DFT results

The initial uptake of MoCl5 after the inhibitor ethanol (100 Pa; a layer with a one-molecule gap in each cell wherever it stays) on bare Mo(110) vs. β-Si3N4(0001) (6.0 nm⁻² OH, 6.0 nm⁻² NH) (precursor at 10 Pa) was studied in transition-state theory on optB88-vdW//r2SCAN+rVV10 (no better than guessing on published processes) (remark: r2SCAN+rVV10 missed its lab check on sticking probabilities; first steps on ideal surfaces, not a film's selectivity; the slab has a lower form; this approach missed its lab check on selectivity; uptake on Mo(110) is rough; uptake on hydroxylated Si3N4 may be too high), where its decimal log of the ratio of uptake rates on Mo(110) and on OH-terminated Si3N4 at 400 °C equals 4.2 and its decimal log of the ratio of uptake rates on Mo(110) and on OH-terminated Si3N4 at 550 °C equals 4.2.